Simulation summary

optB86b-vdW predicts that monolayer WSe2 on a polar monolayer of α-In2Se3-type In2S3 (2×2 on √3×√3 cells, rotated by 30°, the polar layer strained to fit, as the polar layer's dipole switches from away from WSe2 to toward it) (remark: not checked against measurements; rough, as the gap is nearly or fully closed; sensitive to the choice of valence shells) has an energy change ΔE of 1.23 meV Å⁻².